Formula & Case & Theory & Remark & Defect-induced band shift relative to the Fermi level in cation plane 7 [eV] & Defect-induced band shift relative to the Fermi level in cation plane 8 [eV] \\
\hline
IrO2/AlN/IrO2 stack in short circuit ((0001)-oriented wurtzite film, O-terminated (101) electrodes) & 8 cation planes thick, rutile IrO2 strained to fit the film, single domain, polarized from bottom to top, with one N vacancy in the outermost layer at the bottom interface, one per 50 Å², neutral cell, planes counted from the interface that the polarization points away from & r2SCAN+rVV10 & not checked against measurements; an electrode reconstructed & -0.08 & -0.04 \\